Simulation summary

crystal & symmetry & system & functional & remark & result \\
\hline
Ta5RhPt4 & P4/mmm & - & AM05 & - & D(E) averaged from about 0.2 eV below to about 0.2 eV above E$_{F}$ 0.642 states/eV per atom \\
NiAuSb & F-43m, #216 & neutral vacant Sb site, cell size N$_{atoms}$ = 24 & r²SCAN & - & D(E) averaged from about 0.4 eV below to about 0.4 eV above E$_{F}$ 0.594 states/eV per atom \\
Sn$_{2}$IrEu(001) slab & Cmcm, #63 & 11.2 Å thick & GGA-PBEsol & - & calculated VBM–CBM gap 0.00 eV \\
YCu2As2 & P-3m1 & (11-20) surface, 6.0 Å film & r²SCAN+SOC & doubtful: it includes the strain energy of another functional's geometry & surface energy 1.04 J/m2 \\
L21 InPd$_{2}$Mn(110) slab & - & 6.7 Å thick & AM05 & - & calculated VBM–CBM gap 0.00 eV \\
AlCr$_{2}$ScS$_{6}$ & R3, #146 & - & GGA-PBEsol & - & calculated largest energy gap near the Fermi level 0.654 eV; calculated energy separation between the highest filled and lowest empty states 0.654 eV \\
Pb$_{2}$RuKO$_{6}$ & P2$_{1}$/c, #14 & - & HSEsol & - & calculated VBM–CBM gap 0.00 eV \\
Ru$_{2}$Cr(001) slab & C2/m, #12 & 12.0 Å thick & r²SCAN & doubtful: it includes the strain energy of another functional's geometry & surface energy 2.56 J/m2 \\
ordered Hf$_{0.75}$Ti$_{0.25}$S$_{1.5}$Se$_{0.5}$ & Cm, #8 & two-dimensional (2D) nanosheet, 1-layer-thick film & r²SCAN+D3(BJ) & - & calculated direct band gap 0.749 eV \\
CuLiAu$_{6}$La$_{8}$ & Fmm2, #42 & - & WC & doubtful: it includes the strain energy of another functional's geometry & E$_{f}$ -0.55 eV atom⁻¹ \\
NiCrBaAs$_{2}$ & I-4m2, #119 & neutral antisite Cr on the As sublattice, cell size N$_{atoms}$ = 25 & r²SCAN & doubtful & D(E) averaged from about 0.4 eV below to about 0.4 eV above E$_{F}$ 0.442 states/eV per atom; degree of spin polarisation around E$_{F}$ 62.96 %; total spin magnetic moment of the cell 16.99 μB; maximum atom-resolved spin moment 4.213 μB \\
Mo$_{2}$TiSi$_{3}$Ge$_{3}$ & C2, #5 & - & HSE & - & D(E) averaged from about 0.4 eV below to about 0.4 eV above E$_{F}$ 0.223 states/eV per atom; energy of mixing ΔE$_{mix}$ (reference states: TiMo$_{2}$Ge$_{6}$ and TiMo$_{2}$Si$_{6}$, both in space group C222) 27.21 meV atom⁻¹ \\
ordered W$_{0.25}$Mo$_{0.75}$Se$_{1.75}$Te$_{0.25}$ & Pm, #6 & neutral antisite Se on the Mo sublattice (next to 4 Se and 2 Te), pure-element reservoirs, 24-atom supercell & HSE & doubtful: it includes the strain energy of another functional's geometry & defect formation enthalpy ΔH$_{f}$ 5.36 eV \\
Ag2ZnSnS4 & I-42m & - & vdW-DF-cx & - & modulus of rigidity (Hill average) 16.15 GPa; Young's modulus E in the Hill approximation 44.63 GPa; second-order elastic constant C$_{11}$ 69.88 GPa; second-order elastic constant C$_{12}$ 54.99 GPa; second-order elastic constant C$_{13}$ 58.23 GPa; second-order elastic constant C$_{33}$ 90.54 GPa \\
orthorhombic TlBr & - & two-dimensional (2D) nanosheet, 4 ML & HSE & - & electron affinity (EA) 2.59 eV \\
Al$_{3}$Cu$_{2}$PtZr$_{3}$(10-10) slab & P-62m, #189 & 5.7 Å thick & r²SCAN & - & mean NN distance 2.529 Å; z$_{max}$ − z$_{min}$ of the slab's atomic positions 4.470 Å; smallest interatomic separation 2.421 Å \\